underdense amorphous InGaZnO₄ of density 5.24 g/cm³, O atom (bonded to 2 Ga and 1 Zn; 2.74 Å from the defect) at interstitial H (charge -1; as H on metal; nearest metals In at 1.7 Å, Ga at 2.7 Å, Zn at 3.0 Å, Zn at 3.3 Å and Ga at 3.5 Å) by r2SCAN (remark: not checked against measurements; a learned potential made the glass; usually not the lowest form at this charge; without the cell's charged background, about 0.2 eV higher per unit of positive charge; with the core hole its sign may differ) -> initial-state O 1s binding-energy shift (relative to its element's mean in the defect-free film) -0.31 eV, initial-state O 1s binding-energy shift (relative to the same atom without the defect) -0.10 eV